{"compound": "CoNi3B2", "space_group": "C2", "method": "MACE-MPA-0 (machine-learned potential)", "remark": "without LO-TO splitting", "highest zone-center phonon frequency [cm-1]": 501}